DFT results

aluminum nitride (AlN), defect pair of oxygen substituting for nitrogen and silicon substituting for aluminum, charge +1, spin 1/2, about Cs symmetry, nucleus: Al with 1 O at 1.82 Å and 3 N at 1.86 to 1.89 Å, 3.35 Å from the atom with the most spin, mean of 2 alike / r2SCAN on HSE06 geometries (remark: this charge is never the stable one) / e²qQ/h of ²⁷Al: 6.18 MHz / integrated spin magnetization in the atom's Voronoi volume: 0.007 electrons